First-principles data

Q: What does HISS give for interstitial Si in 3C-SiC (F-43m) (net spin 0 μB at charge +4 and 1 μB at charge +3) (remark: such barriers missed their lab check, and real ones can be far lower)?
A: The nonradiative electron capture barrier in the Marcus approximation, charge state +4 before capture is 0.81 eV.